DFT results

## IrTa6W5 (Immm)
r2SCAN meta-GGA results
first-neighbor distance r(Ta–W): 2.77 angstrom
first-neighbor distance r(Ta–Ir): 2.79 angstrom

## Ir2RhV (Ama2)
r2SCAN meta-GGA results
first-neighbor distance r(V–Ir): 2.65 angstrom
Rh–Rh nearest-neighbor distance: 2.66 angstrom

## AuGe2SrZn (I-4m2)
r2SCAN meta-GGA results
Ge–Ge nearest-neighbor distance: 2.51 angstrom
first-neighbor distance r(Au–Ge): 2.62 angstrom
first-neighbor distance r(Zn–Ge): 2.62 angstrom
first-neighbor distance r(Sr–Ge): 3.35 angstrom

## GeSi (Pmma)
r2SCAN meta-GGA results
Si–Si nearest-neighbor distance: 2.37 angstrom
first-neighbor distance r(Ge–Si): 2.40 angstrom

## Br6CrCs2Mg (C2/m)
r2SCAN+U+rVV10 results
first-neighbor distance r(Cr–Br): 2.56 angstrom
first-neighbor distance r(Mg–Br): 2.58 angstrom
first-neighbor distance r(Cs–Br): 3.75 angstrom

## BaI8Sr3 (R-3m)
r2SCAN+rVV10 results
first-neighbor distance r(Sr–I): 3.28 angstrom
first-neighbor distance r(Ba–I): 3.42 angstrom

## Br3GaIn2 (Immm)
r2SCAN+rVV10 results
first-neighbor distance r(Ga–Br): 3.09 angstrom
first-neighbor distance r(In–Br): 3.22 angstrom

## Ba2FN (I4_1/amd)
r2SCAN meta-GGA results
first-neighbor distance r(Ba–N): 2.65 angstrom
first-neighbor distance r(Ba–F): 2.85 angstrom

## manganese difluoride (P4_2/nmc)
r2SCAN+U results
first-neighbor distance r(Mn–F): 2.14 angstrom

## In3Pt2Y2 (C2/m)
r2SCAN meta-GGA results
first-neighbor distance r(Pt–In): 2.74 angstrom
first-neighbor distance r(Y–Pt): 3.00 angstrom

## Au2Sn (I4/mmm)
r2SCAN meta-GGA results
first-neighbor distance r(Au–Sn): 2.77 angstrom

## Ba3LaNp2O9 (Cm)
r2SCAN meta-GGA results
first-neighbor distance r(Np–O): 2.03 angstrom
first-neighbor distance r(La–O): 2.34 angstrom
first-neighbor distance r(Ba–O): 2.73 angstrom

## tin ditelluride (I4/mmm)
r2SCAN+rVV10 results
first-neighbor distance r(Sn–Te): 2.98 angstrom
Te–Te nearest-neighbor distance: 3.09 angstrom

## CrF6LiSn (P312)
r2SCAN+U results
first-neighbor distance r(Cr–F): 1.92 angstrom
first-neighbor distance r(Li–F): 2.02 angstrom
first-neighbor distance r(Sn–F): 2.41 angstrom

## Ca2Ge2Pt (P4/mbm)
r2SCAN meta-GGA results
Ge–Ge nearest-neighbor distance: 2.59 angstrom
first-neighbor distance r(Pt–Ge): 2.60 angstrom
first-neighbor distance r(Ca–Ge): 2.95 angstrom

## GdO8P2Y (I-4m2)
r2SCAN meta-GGA results
first-neighbor distance r(P–O): 1.54 angstrom
first-neighbor distance r(Y–O): 2.33 angstrom
first-neighbor distance r(Gd–O): 2.34 angstrom